Relaxed structures from a DFT study of S at the coincidence interface of Ru(0001) with Ta-terminated WC-type TaN(0001)

They can include metastable forms and reference structures, such as a clean host or a free molecule. Learned potentials proposed many of the starting structures, and made any amorphous part.

A periodic cell (N39Ru95STa52), relaxed in r2SCAN with the first 42 atoms held:
187
Lattice="10.8172 0 0 -5.4086 9.368 0 -5.4086 3.1227 23.8692" pbc="T T T"
Ru -0.046 1.542 0.071
Ru 8.016 1.461 0.108
Ru 2.66 1.69 0.108
Ru -1.348 3.868 0.1
Ru 1.404 4 0.096
Ru -2.651 6.147 0.096
Ru -0.004 6.244 0.089
Ru 5.537 6.213 0.108
Ru 2.725 6.268 0.1
Ru -4.056 8.632 0.071
Ru -1.39 8.596 0.1
Ru 1.235 8.585 0.096
Ru 4.089 8.559 0.071
Ru 5.303 1.584 0.248
Ru 6.787 3.802 0.248
Ru 4.124 3.978 0.248
N 0.848 2.87 20.222
N -6.237 6.509 20.219
N -3.352 7.193 20.222
N 2.492 8.669 20.222
N -5.413 9.367 20.196
N -2.526 10.082 20.219
N -7.475 11.509 20.219
N 3.747 3.616 20.254
N -4.156 4.309 20.254
N -1.231 5.017 20.259
N 1.672 5.795 20.259
N -0.453 7.92 20.259
N 0.396 10.807 20.254
Ta 5.404 3.121 21.706
Ta -2.441 3.787 21.707
Ta 0.52 4.522 21.709
Ta 3.342 5.363 21.707
Ta -4.619 5.99 21.709
Ta -1.757 6.651 21.709
Ta 1.225 7.559 21.709
Ta -6.657 8.221 21.673
Ta -3.798 8.862 21.673
Ta -0.914 9.583 21.707
Ta -8.734 10.367 21.709
Ta -5.783 11.017 21.673
Ta -2.886 11.743 21.709
Ru 0.012 4.67 2.228
Ru -1.342 7.024 2.228
Ru 1.372 7.022 2.225
Ru -5.394 9.36 2.243
Ru -1.363 2.3 2.253
Ru 1.336 2.342 2.269
Ru 6.772 2.292 2.323
Ru 4.036 2.362 2.323
Ru -2.677 4.658 2.277
Ru 2.728 4.698 2.272
Ru 5.466 4.694 2.325
Ru -4.017 7.039 2.266
Ru 4.117 7.015 2.254
Ru 2.728 9.332 2.266
Ru -2.707 9.399 2.255
Ru -0.006 9.36 2.272
Ru 0.032 6.234 4.348
Ru 0.017 1.544 4.375
Ru 5.431 1.543 4.407
Ru 8.145 1.53 4.387
Ru 2.717 1.553 4.382
Ru -1.32 3.881 4.376
Ru 1.378 3.896 4.365
Ru 4.099 3.901 4.407
Ru 6.807 3.885 4.413
Ru -2.663 6.236 4.373
Ru 2.745 6.241 4.366
Ru 5.46 6.249 4.389
Ru -4.022 8.583 4.382
Ru -1.328 8.577 4.369
Ru 1.383 8.565 4.367
Ru 4.095 8.567 4.383
Ru -1.316 2.324 6.544
Ru 1.381 2.308 6.522
Ru 4.103 2.313 6.539
Ru 6.815 2.323 6.547
Ru -2.645 4.682 6.546
Ru 0.036 4.662 6.509
Ru 2.766 4.665 6.501
Ru 5.471 4.674 6.545
Ru -1.3 7.019 6.517
Ru 1.411 6.993 6.515
Ru 4.119 7 6.544
Ru 0.058 9.347 6.531
Ru 2.758 9.338 6.546
Ru -5.364 9.353 6.541
Ru -2.653 9.359 6.539
Ru -3.99 7.019 6.555
Ru 1.442 3.846 8.576
Ru 4.136 3.862 8.645
Ru 0.068 6.228 8.623
Ru 2.809 6.186 8.634
Ru 1.434 8.521 8.634
Ru -1.279 8.593 8.634
Ru 0.019 1.521 8.671
Ru 5.474 1.537 8.658
Ru 8.159 1.509 8.667
Ru 2.73 1.553 8.659
Ru -1.321 3.878 8.715
Ru 6.842 3.896 8.67
Ru 5.506 6.236 8.665
Ru -2.614 6.266 8.672
Ru 4.133 8.549 8.662
Ru -3.997 8.593 8.665
S 0.179 4.548 10.368
Ru 1.478 6.851 10.739
Ru 4.157 2.307 10.812
Ru 1.289 2.365 10.842
Ru 6.779 2.351 10.804
Ru 2.828 4.564 10.761
Ru 5.494 4.622 10.789
Ru 4.178 6.934 10.812
Ru -3.893 7.082 10.837
Ru -1.184 7.13 10.776
Ru 2.754 9.209 10.818
Ru -2.603 9.409 10.802
Ru 0.149 9.365 10.77
Ru -1.429 2.263 10.863
Ru -2.716 4.76 10.86
Ru -5.374 9.355 10.851
Ta 0.378 4.591 12.88
Ta 2.493 2.399 13.071
Ta 5.359 3.124 13.089
Ta -2.522 3.776 13.113
Ta 3.278 5.411 13.068
Ta -4.676 6.006 13.08
Ta -1.852 6.685 13.114
Ta 1.161 7.569 13.087
Ta -6.695 8.23 13.094
Ta -3.823 8.878 13.091
Ta -0.944 9.582 13.068
Ta 2.064 10.368 13.07
Ta -5.795 11.022 13.105
N 0.811 2.917 14.503
N 3.708 3.639 14.523
N -4.202 4.324 14.542
N -1.281 5.039 14.509
N 1.598 5.795 14.478
N -0.505 7.926 14.538
N 0.366 10.817 14.524
N -2.093 2.142 14.569
N 4.533 6.522 14.567
N -3.408 7.208 14.579
N 2.454 8.676 14.557
N -5.443 9.375 14.581
N -2.557 10.098 14.552
Ta 2.465 2.425 15.943
Ta 0.386 4.579 15.91
Ta 3.291 5.302 15.944
Ta 1.199 7.457 15.947
Ta 5.374 3.132 15.953
Ta -2.524 3.841 15.958
Ta -4.615 6.007 15.962
Ta -1.704 6.725 15.96
Ta -6.696 8.179 15.963
Ta -3.782 8.896 15.963
Ta -0.877 9.618 15.951
Ta 2.042 10.333 15.955
Ta -5.85 11.062 15.957
N 0.814 2.904 17.376
N 3.72 3.617 17.388
N -4.183 4.322 17.395
N -1.262 5.043 17.385
N 1.633 5.774 17.378
N -6.269 6.49 17.391
N -3.354 7.202 17.395
N -0.448 7.929 17.393
N 2.459 8.654 17.39
N -5.434 9.375 17.388
N -2.521 10.1 17.387
N 0.384 10.814 17.391
N -7.514 11.533 17.391
Ta 5.393 3.125 18.832
Ta -2.503 3.838 18.829
Ta 0.409 4.57 18.822
Ta 3.313 5.296 18.825
Ta -4.589 6.001 18.828
Ta -1.679 6.717 18.833
Ta 1.224 7.452 18.83
Ta -6.676 8.172 18.815
Ta -3.76 8.887 18.815
Ta -0.857 9.608 18.828
Ta -8.759 10.33 18.826
Ta -5.834 11.054 18.812
Ta -2.924 11.78 18.821

A periodic cell (N39Ru95STa52), relaxed in r2SCAN with the first 42 atoms held:
187
Lattice="10.8172 0 0 -5.4086 9.368 0 -5.4086 3.1227 23.8692" pbc="T T T"
Ru -0.046 1.542 0.071
Ru 8.016 1.461 0.108
Ru 2.66 1.69 0.108
Ru -1.348 3.868 0.1
Ru 1.404 4 0.096
Ru -2.651 6.147 0.096
Ru -0.004 6.244 0.089
Ru 5.537 6.213 0.108
Ru 2.725 6.268 0.1
Ru -4.056 8.632 0.071
Ru -1.39 8.596 0.1
Ru 1.235 8.585 0.096
Ru 4.089 8.559 0.071
Ru 5.303 1.584 0.248
Ru 6.787 3.802 0.248
Ru 4.124 3.978 0.248
N 0.848 2.87 20.222
N -6.237 6.509 20.219
N -3.352 7.193 20.222
N 2.492 8.669 20.222
N -5.413 9.367 20.196
N -2.526 10.082 20.219
N -7.475 11.509 20.219
N 3.747 3.616 20.254
N -4.156 4.309 20.254
N -1.231 5.017 20.259
N 1.672 5.795 20.259
N -0.453 7.92 20.259
N 0.396 10.807 20.254
Ta 5.404 3.121 21.706
Ta -2.441 3.787 21.707
Ta 0.52 4.522 21.709
Ta 3.342 5.363 21.707
Ta -4.619 5.99 21.709
Ta -1.757 6.651 21.709
Ta 1.225 7.559 21.709
Ta -6.657 8.221 21.673
Ta -3.798 8.862 21.673
Ta -0.914 9.583 21.707
Ta -8.734 10.367 21.709
Ta -5.783 11.017 21.673
Ta -2.886 11.743 21.709
Ru 0 4.669 2.229
Ru -1.354 7.02 2.223
Ru 1.358 7.017 2.226
Ru -5.407 9.357 2.243
Ru -1.376 2.295 2.25
Ru 1.322 2.341 2.262
Ru 6.756 2.289 2.32
Ru 4.022 2.359 2.324
Ru -2.691 4.656 2.279
Ru 2.717 4.695 2.272
Ru 5.45 4.69 2.329
Ru -4.032 7.036 2.266
Ru 4.104 7.01 2.254
Ru 2.713 9.325 2.264
Ru -2.721 9.398 2.252
Ru -0.02 9.356 2.273
Ru 0.005 6.229 4.349
Ru 0.004 1.538 4.378
Ru 5.406 1.537 4.412
Ru 8.119 1.514 4.382
Ru 2.69 1.552 4.38
Ru -1.342 3.874 4.364
Ru 1.357 3.894 4.364
Ru 4.068 3.9 4.414
Ru 6.779 3.876 4.412
Ru -2.686 6.234 4.376
Ru 2.721 6.232 4.382
Ru 5.432 6.242 4.393
Ru -4.044 8.576 4.378
Ru -1.352 8.576 4.369
Ru 1.358 8.556 4.37
Ru 4.069 8.56 4.384
Ru -1.356 2.282 6.499
Ru 1.353 2.328 6.544
Ru 4.058 2.316 6.538
Ru 6.782 2.317 6.536
Ru -2.689 4.661 6.526
Ru 0 4.657 6.507
Ru 2.712 4.652 6.534
Ru -4.033 7.009 6.536
Ru -1.332 7.023 6.511
Ru 1.367 6.975 6.52
Ru 4.087 6.985 6.545
Ru -5.392 9.338 6.54
Ru 0.024 9.337 6.532
Ru -2.699 9.365 6.538
Ru 5.432 4.668 6.551
Ru 2.719 9.319 6.552
Ru -0.008 1.52 8.65
Ru 5.445 1.543 8.64
Ru -1.35 3.795 8.557
Ru 4.09 3.849 8.649
Ru 1.301 3.892 8.645
Ru -0.007 6.21 8.623
Ru 2.759 6.173 8.648
Ru 1.387 8.483 8.638
Ru -1.338 8.624 8.621
Ru 8.12 1.478 8.662
Ru 2.682 1.571 8.66
Ru 6.805 3.883 8.698
Ru 5.466 6.219 8.681
Ru -2.649 6.262 8.654
Ru 4.088 8.526 8.667
Ru -4.038 8.571 8.665
S -2.977 4.872 10.589
Ru 0.129 9.391 10.739
Ru -1.433 2.19 10.802
Ru 4.144 2.275 10.81
Ru 6.739 2.256 10.82
Ru 1.212 2.423 10.828
Ru 2.754 4.52 10.755
Ru -0.622 4.77 10.839
Ru 1.378 6.676 10.766
Ru 4.123 6.913 10.831
Ru -1.176 7.262 10.751
Ru 2.703 9.165 10.819
Ru -5.395 9.359 10.839
Ru -2.7 9.472 10.803
Ru 5.376 4.608 10.936
Ru -3.91 7.038 10.874
Ta -2.455 3.837 12.972
Ta 2.508 2.397 13.059
Ta 5.384 3.145 13.107
Ta 0.503 4.563 13.057
Ta 3.299 5.391 13.079
Ta -4.664 6.044 13.12
Ta -1.745 6.671 13.105
Ta 1.202 7.564 13.076
Ta -6.684 8.246 13.092
Ta -3.814 8.877 13.09
Ta -0.938 9.581 13.059
Ta 2.086 10.398 13.058
Ta -5.792 11.051 13.092
N -2.079 2.196 14.518
N 0.841 2.899 14.548
N 3.732 3.637 14.53
N -4.186 4.335 14.54
N -1.234 5.034 14.514
N 1.649 5.821 14.537
N -0.47 7.927 14.532
N 0.39 10.821 14.522
N 4.558 6.53 14.568
N -3.37 7.207 14.566
N 2.478 8.69 14.556
N -5.428 9.389 14.572
N -2.534 10.091 14.551
Ta 2.485 2.421 15.949
Ta -2.504 3.853 15.925
Ta 0.411 4.582 15.946
Ta -0.857 9.618 15.947
Ta 2.06 10.347 15.944
Ta 5.395 3.134 15.955
Ta 3.315 5.309 15.956
Ta -4.589 6.011 15.966
Ta -1.681 6.727 15.957
Ta 1.226 7.467 15.954
Ta -6.677 8.19 15.961
Ta -3.762 8.898 15.96
Ta -5.833 11.07 15.952
N 0.828 2.9 17.386
N 3.735 3.618 17.392
N -4.164 4.324 17.39
N -1.255 5.046 17.386
N 1.652 5.782 17.393
N -6.253 6.494 17.393
N -3.336 7.206 17.395
N -0.434 7.933 17.393
N 2.474 8.662 17.388
N -5.42 9.38 17.386
N -2.507 10.1 17.387
N 0.399 10.816 17.389
N -7.503 11.543 17.379
Ta 5.401 3.126 18.831
Ta -2.497 3.84 18.823
Ta 0.416 4.572 18.831
Ta 3.322 5.298 18.829
Ta -4.581 6.003 18.828
Ta -1.672 6.72 18.833
Ta 1.232 7.456 18.833
Ta -6.668 8.175 18.814
Ta -3.753 8.888 18.814
Ta -0.849 9.61 18.827
Ta -8.751 10.334 18.822
Ta -5.828 11.056 18.811
Ta -2.917 11.78 18.824

A periodic cell (N39Ru95STa52), relaxed in r2SCAN with the first 42 atoms held:
187
Lattice="10.8172 0 0 -5.4086 9.368 0 -5.4086 3.1227 23.8692" pbc="T T T"
Ru -0.046 1.542 0.071
Ru 8.016 1.461 0.108
Ru 2.66 1.69 0.108
Ru -1.348 3.868 0.1
Ru 1.404 4 0.096
Ru -2.651 6.147 0.096
Ru -0.004 6.244 0.089
Ru 5.537 6.213 0.108
Ru 2.725 6.268 0.1
Ru -4.056 8.632 0.071
Ru -1.39 8.596 0.1
Ru 1.235 8.585 0.096
Ru 4.089 8.559 0.071
Ru 5.303 1.584 0.248
Ru 6.787 3.802 0.248
Ru 4.124 3.978 0.248
N 0.848 2.87 20.222
N -6.237 6.509 20.219
N -3.352 7.193 20.222
N 2.492 8.669 20.222
N -5.413 9.367 20.196
N -2.526 10.082 20.219
N -7.475 11.509 20.219
N 3.747 3.616 20.254
N -4.156 4.309 20.254
N -1.231 5.017 20.259
N 1.672 5.795 20.259
N -0.453 7.92 20.259
N 0.396 10.807 20.254
Ta 5.404 3.121 21.706
Ta -2.441 3.787 21.707
Ta 0.52 4.522 21.709
Ta 3.342 5.363 21.707
Ta -4.619 5.99 21.709
Ta -1.757 6.651 21.709
Ta 1.225 7.559 21.709
Ta -6.657 8.221 21.673
Ta -3.798 8.862 21.673
Ta -0.914 9.583 21.707
Ta -8.734 10.367 21.709
Ta -5.783 11.017 21.673
Ta -2.886 11.743 21.709
Ru -0.005 4.661 2.22
Ru -1.358 7.013 2.222
Ru 1.355 7.01 2.225
Ru -5.412 9.35 2.235
Ru -1.382 2.289 2.255
Ru 1.318 2.334 2.264
Ru 6.75 2.283 2.328
Ru 4.017 2.352 2.321
Ru -2.694 4.648 2.269
Ru 2.712 4.685 2.273
Ru 5.446 4.682 2.325
Ru -4.036 7.029 2.259
Ru 4.097 7.004 2.255
Ru 2.71 9.317 2.259
Ru -2.726 9.39 2.251
Ru -0.025 9.351 2.268
Ru -0.009 1.528 4.367
Ru 2.682 1.54 4.384
Ru 5.395 1.523 4.404
Ru 8.113 1.504 4.38
Ru -1.358 3.865 4.371
Ru 1.345 3.878 4.372
Ru 4.053 3.881 4.423
Ru 6.77 3.865 4.409
Ru -2.696 6.22 4.361
Ru -0.001 6.212 4.35
Ru 2.71 6.215 4.375
Ru 5.423 6.226 4.383
Ru 1.346 8.542 4.369
Ru 4.065 8.544 4.373
Ru -4.055 8.566 4.367
Ru -1.36 8.558 4.364
Ru -1.369 2.283 6.526
Ru 1.33 2.294 6.543
Ru 4.05 2.289 6.544
Ru 6.759 2.295 6.538
Ru -0.023 4.62 6.503
Ru 2.696 4.627 6.545
Ru 5.416 4.637 6.545
Ru -2.71 4.652 6.533
Ru -4.05 7 6.534
Ru -1.349 6.995 6.504
Ru 1.363 6.964 6.523
Ru 4.07 6.97 6.538
Ru -5.411 9.325 6.527
Ru -2.706 9.335 6.535
Ru 0.012 9.328 6.536
Ru 2.709 9.282 6.517
Ru 8.096 1.433 8.583
Ru -0.057 1.508 8.649
Ru -1.425 3.822 8.623
Ru 1.304 3.825 8.641
Ru -0.005 6.161 8.582
Ru 2.735 6.156 8.649
Ru -2.699 6.251 8.611
Ru 1.385 8.486 8.633
Ru -4.063 8.569 8.649
Ru -1.321 8.577 8.624
Ru 2.663 1.513 8.657
Ru 5.442 1.516 8.664
Ru 4.052 3.829 8.676
Ru 6.764 3.845 8.671
Ru 5.441 6.192 8.652
Ru 4.08 8.506 8.659
Ru -0.157 4.598 10.684
Ru 1.349 6.791 10.722
Ru -1.256 7.035 10.655
Ru 1.234 2.317 10.84
Ru 3.937 2.28 10.816
Ru 2.675 4.532 10.783
Ru -2.703 4.825 10.8
Ru 4.145 6.857 10.835
Ru -3.985 7.051 10.792
Ru -5.444 9.33 10.831
Ru 0.122 9.319 10.824
Ru -2.653 9.352 10.797
S 6.592 2.202 10.902
Ru -1.767 2.285 10.883
Ru 5.399 4.55 10.852
Ru 2.742 9.038 10.87
Ta 2.08 10.43 13.048
Ta -0.382 1.707 13.053
Ta 2.531 2.422 13.09
Ta 5.434 3.144 13.08
Ta -2.42 3.853 13.104
Ta 0.546 4.592 13.078
Ta 3.333 5.398 13.077
Ta -4.626 6.035 13.076
Ta -1.764 6.708 13.084
Ta 1.226 7.614 13.082
Ta -6.673 8.252 13.089
Ta -3.81 8.896 13.081
Ta -0.927 9.604 13.084
N 0.847 2.912 14.548
N 3.767 3.648 14.526
N -4.158 4.345 14.543
N -1.229 5.062 14.528
N 1.671 5.841 14.542
N -0.453 7.951 14.537
N 2.494 8.714 14.549
N 0.396 10.834 14.535
N -2.06 2.183 14.556
N 4.572 6.54 14.564
N -3.366 7.226 14.556
N -5.423 9.408 14.563
N -2.534 10.111 14.56
Ta 2.071 10.358 15.947
Ta 2.495 2.434 15.955
Ta 5.407 3.146 15.953
Ta -2.494 3.862 15.959
Ta 0.422 4.597 15.95
Ta 3.33 5.321 15.955
Ta -4.581 6.024 15.957
Ta -1.672 6.743 15.954
Ta 1.236 7.481 15.954
Ta -6.666 8.2 15.958
Ta -3.759 8.911 15.957
Ta -0.85 9.631 15.955
Ta -5.824 11.078 15.95
N 0.834 2.908 17.388
N 3.745 3.627 17.392
N -4.162 4.334 17.395
N -1.245 5.058 17.395
N 1.661 5.791 17.393
N -6.245 6.503 17.39
N -3.331 7.214 17.391
N -0.429 7.941 17.394
N 2.481 8.671 17.389
N -5.415 9.388 17.384
N -2.503 10.107 17.389
N 0.406 10.825 17.391
N -7.495 11.545 17.388
Ta 5.404 3.13 18.833
Ta -2.493 3.844 18.829
Ta 0.421 4.577 18.833
Ta 3.326 5.303 18.829
Ta -4.578 6.007 18.826
Ta -1.669 6.725 18.833
Ta 1.235 7.46 18.833
Ta -6.665 8.179 18.813
Ta -3.751 8.892 18.813
Ta -0.846 9.614 18.829
Ta -8.748 10.337 18.825
Ta -5.825 11.059 18.812
Ta -2.913 11.785 18.825

A periodic cell (N39Ru95STa52), relaxed in r2SCAN with the first 42 atoms held:
187
Lattice="10.8172 0 0 -5.4086 9.368 0 -5.4086 3.1227 23.8692" pbc="T T T"
Ru -0.046 1.542 0.071
Ru 8.016 1.461 0.108
Ru 2.66 1.69 0.108
Ru -1.348 3.868 0.1
Ru 1.404 4 0.096
Ru -2.651 6.147 0.096
Ru -0.004 6.244 0.089
Ru 5.537 6.213 0.108
Ru 2.725 6.268 0.1
Ru -4.056 8.632 0.071
Ru -1.39 8.596 0.1
Ru 1.235 8.585 0.096
Ru 4.089 8.559 0.071
Ru 5.303 1.584 0.248
Ru 6.787 3.802 0.248
Ru 4.124 3.978 0.248
N 0.848 2.87 20.222
N -6.237 6.509 20.219
N -3.352 7.193 20.222
N 2.492 8.669 20.222
N -5.413 9.367 20.196
N -2.526 10.082 20.219
N -7.475 11.509 20.219
N 3.747 3.616 20.254
N -4.156 4.309 20.254
N -1.231 5.017 20.259
N 1.672 5.795 20.259
N -0.453 7.92 20.259
N 0.396 10.807 20.254
Ta 5.404 3.121 21.706
Ta -2.441 3.787 21.707
Ta 0.52 4.522 21.709
Ta 3.342 5.363 21.707
Ta -4.619 5.99 21.709
Ta -1.757 6.651 21.709
Ta 1.225 7.559 21.709
Ta -6.657 8.221 21.673
Ta -3.798 8.862 21.673
Ta -0.914 9.583 21.707
Ta -8.734 10.367 21.709
Ta -5.783 11.017 21.673
Ta -2.886 11.743 21.709
Ru -1.384 2.312 2.249
Ru -0.009 4.686 2.222
Ru -1.365 7.037 2.219
Ru 1.352 7.032 2.221
Ru 4.093 7.03 2.248
Ru -5.417 9.375 2.238
Ru 6.747 2.305 2.319
Ru 1.314 2.357 2.263
Ru 4.015 2.376 2.322
Ru -2.699 4.673 2.269
Ru 2.708 4.712 2.27
Ru 5.441 4.709 2.322
Ru -4.042 7.055 2.26
Ru 2.706 9.345 2.272
Ru -2.731 9.416 2.255
Ru -0.031 9.373 2.268
Ru -0.012 6.256 4.338
Ru -0.022 1.571 4.381
Ru 2.674 1.583 4.387
Ru 5.389 1.571 4.414
Ru 8.104 1.557 4.38
Ru -1.362 3.908 4.362
Ru 1.335 3.92 4.365
Ru 4.049 3.926 4.411
Ru 6.757 3.911 4.408
Ru -2.707 6.264 4.362
Ru 2.706 6.26 4.373
Ru 5.414 6.273 4.379
Ru -4.064 8.613 4.372
Ru -1.372 8.606 4.363
Ru 1.339 8.591 4.356
Ru 4.054 8.595 4.375
Ru -1.379 2.353 6.534
Ru 1.32 2.36 6.546
Ru 4.042 2.354 6.545
Ru 6.747 2.365 6.54
Ru -2.724 4.722 6.52
Ru -0.033 4.698 6.5
Ru 2.685 4.694 6.526
Ru 5.39 4.718 6.544
Ru 1.353 7.029 6.493
Ru 4.058 7.046 6.533
Ru -4.064 7.066 6.539
Ru -1.363 7.067 6.503
Ru -5.429 9.384 6.545
Ru -2.72 9.403 6.544
Ru 0.002 9.384 6.522
Ru 2.699 9.384 6.538
Ru 8.089 1.566 8.638
Ru -1.413 3.924 8.602
Ru 1.294 3.913 8.621
Ru 2.723 6.24 8.623
Ru -2.706 6.326 8.626
Ru -0.021 6.261 8.571
Ru 1.373 8.567 8.569
Ru -1.338 8.663 8.625
Ru -0.048 1.572 8.666
Ru 2.664 1.604 8.662
Ru 5.429 1.585 8.677
Ru 4.04 3.905 8.655
Ru 6.736 3.962 8.654
Ru 5.42 6.288 8.671
Ru -4.062 8.639 8.657
Ru 4.032 8.622 8.674
Ru -0.175 4.721 10.673
Ru 1.333 6.793 10.715
Ru -1.259 7.147 10.682
Ru -1.458 2.39 10.809
Ru 1.22 2.424 10.827
Ru 4.111 2.354 10.815
Ru 6.724 2.476 10.806
Ru 2.684 4.596 10.752
Ru 5.369 4.67 10.82
Ru -2.76 4.804 10.755
Ru 4.092 6.958 10.832
Ru -3.97 7.128 10.834
Ru 0.244 9.414 10.791
Ru -2.686 9.476 10.826
Ru -5.356 9.418 10.866
S 2.541 8.754 11.182
Ta -0.914 9.549 13.048
Ta 2.132 10.336 13.035
Ta 2.527 2.353 13.068
Ta 5.419 3.085 13.091
Ta -2.434 3.773 13.066
Ta 0.524 4.522 13.073
Ta 3.336 5.328 13.084
Ta -4.617 5.978 13.073
Ta -1.748 6.623 13.079
Ta 1.193 7.49 13.134
Ta -6.625 8.181 13.128
Ta -3.787 8.836 13.102
Ta -5.764 11.01 13.085
N -2.057 2.131 14.546
N 3.753 3.602 14.53
N -4.151 4.293 14.527
N -1.222 5.001 14.53
N 1.666 5.779 14.547
N -0.45 7.897 14.54
N 0.421 10.789 14.509
N 0.856 2.856 14.556
N 4.587 6.5 14.566
N -3.347 7.173 14.561
N 2.498 8.645 14.56
N -5.4 9.352 14.583
N -2.511 10.059 14.556
Ta -2.489 3.82 15.949
Ta -0.838 9.593 15.946
Ta 2.077 10.314 15.941
Ta 2.503 2.394 15.952
Ta 5.412 3.109 15.95
Ta 0.423 4.552 15.954
Ta 3.333 5.282 15.959
Ta -4.572 5.984 15.958
Ta -1.667 6.7 15.955
Ta 1.24 7.439 15.968
Ta -6.658 8.16 15.972
Ta -3.742 8.87 15.964
Ta -5.818 11.037 15.959
N 0.839 2.88 17.39
N 3.747 3.599 17.391
N -4.156 4.306 17.391
N -1.243 5.028 17.393
N 1.664 5.761 17.397
N -6.239 6.474 17.394
N -3.326 7.185 17.392
N -0.425 7.915 17.395
N 2.485 8.644 17.392
N -5.408 9.36 17.39
N -2.493 10.081 17.388
N 0.411 10.798 17.386
N -7.493 11.517 17.385
Ta 5.407 3.116 18.831
Ta -2.492 3.83 18.828
Ta 0.422 4.562 18.834
Ta 3.329 5.288 18.831
Ta -4.575 5.993 18.827
Ta -1.667 6.71 18.834
Ta 1.237 7.446 18.837
Ta -6.662 8.165 18.818
Ta -3.747 8.878 18.816
Ta -0.843 9.6 18.827
Ta -8.746 10.324 18.824
Ta -5.822 11.045 18.814
Ta -2.911 11.771 18.825
